First-principles data

GGA-PBEsol gives Au_Ge in α-PbO2-type GeO2 (1 in every 16 substituted) (remark: doubtful) a calculated largest energy gap near the Fermi level of 1.057 eV. Experiment gives undoped GeO2 (rutile, P42/mnm) a band gap of 4.68 eV.

HSE gives Zn_V (12-fold site) in V3B2 in P4/mbm (1 in every 18 substituted) a density of electronic states g(E) within roughly 0.4 eV on either side of the Fermi level of 0.267 states/eV per atom.

HSE gives Ba4GaFeSe2 in Pm a magnetic moment of 0.29 Bohr magnetons per atom.

HSE gives a (100) film of PtSiS (about 9 Å thick, with O for the outermost S) a calculated direct gap Eg,dir of 1.002 eV.

r2SCAN+D3(BJ) gives InSiTe3 in P-31m a unit cell dimension a of 7.081 Å and a c-axis lattice parameter of 7.222 Å.

r²SCAN predicts that the BeZnTe2 (010) surface in Cm (slab thickness = 8.2 Å) has a CBM depth below vacuum of 3.17 eV.

GGA-PBEsol gives Fe6CoPt in P4/mmm a calculated energy gap of 0.00 eV.

MVS predicts that the bct Sn (101) surface in I4/mmm (slab thickness = 12.8 Å) has a density of electronic states g(E) within roughly 0.2 eV on either side of the Fermi level of 0.532 states/eV per atom.

PET-OMat-S (machine-learned potential) gives the BaCaZnIn (110) surface in F-43m (slab thickness = 5.5 Å) a γ_surf of 0.34 J m-2.

r2SCAN+SOC gives Hf_Ta in TiTa2 in I4/mmm (1 in every 18 substituted) (remark: doubtful: it includes the strain energy of another functional's geometry) a substitutional energy of 0.20 eV.

OFR2 gives Cl substituting for F (5-fold site) in Fr4TlF5 in I4 (1 in 15) (remark: doubtful: it includes the strain energy of another functional's geometry) a substitutional energy of 1.65 eV.

r2SCAN+D3(BJ)-ATM gives the (100) surface of TiSiO4 in P-421m (6.6 Å film) a calculated direct gap Eg,dir of 2.617 eV.

r2SCAN+D3(BJ) predicts that the In2Te3 (0001) surface in R-3c (slab thickness = 6.7 Å) (remark: doubtful: it includes the strain energy of another functional's geometry) has a γ_surf of 0.22 J m-2.

r²SCAN gives the LiTl2TiCl6 (10-10) surface in P-3m1 (slab thickness = 5.9 Å) a maximum spin magnetic moment on a single atom of 0.851 μ_B.

HSE gives SrCaZnAs2 in Cmc2_1 a ΔEf of -1.13 eV atom⁻¹.

GGA-PBEsol predicts that Pt_Au in AuNiSb in F-43m (1 in every 8 substituted) has a substitutional energy of -0.20 eV.

GFN1-xTB (tight binding) gives TiS in P-6m2 a density of electronic states g(E) within roughly 0.4 eV on either side of the Fermi level of 2.730 states/eV per atom.

r²SCAN predicts that the Sc2InN3 (001) surface in Cmcm (slab thickness = 4.5 Å) has a γ_surf of 1.14 J m-2.

HSE gives F_O (next to 1 P) in Y2VPO8 in I-4m2 (1 in every 24 substituted) a substitutional energy of 0.64 eV.

AM05 predicts that MgZr5ScSn in Amm2 (remark: doubtful: it includes the strain energy of another functional's geometry) has a ΔH_mix relative to MgZr6Sn (P-6m2) and MgSc6Sn (P-6m2) of 13.93 meV/atom.

HSE gives Ta substituting for Nb in Zr4NbZn3 in P4/mmm (1 in 4) a density of electronic states g(E) within roughly 0.4 eV on either side of the Fermi level of 0.669 states/eV per atom.

MACE-MPA-0 (machine-learned potential) gives Ta3NbSn2O12 in P1 an arithmetic mean of the Voigt and Reuss shear moduli of 48.29 GPa, a polycrystalline Young's modulus (Hill) of 124.0 GPa, a maximum zone-centre vibrational frequency of the computational cell of 857.6 cm⁻¹, a ΔH_mix relative to Ta2SnO6 (C2/c) and Nb2SnO6 (C2/c) of 0.395 meV/atom, a Poisson's ratio (Hill) of 0.284 and a speed of sound (longitudinal, polycrystalline) of 4.689 km s⁻¹.

MACE-MPA-0 (machine-learned potential) predicts that Y8TeSeS8 in P-1 has a vt (polycrystal) of 2.736 km s⁻¹ and an elastic-constant Debye temperature TD of 308.4 K.

r²SCAN predicts that neutral Va_Ni (site 2 of 3) in Ni3Au3InSn5 in P3m1 (36-atom simulation cell) has a density of electronic states g(E) within roughly 0.4 eV on either side of the Fermi level of 0.429 states/eV per atom.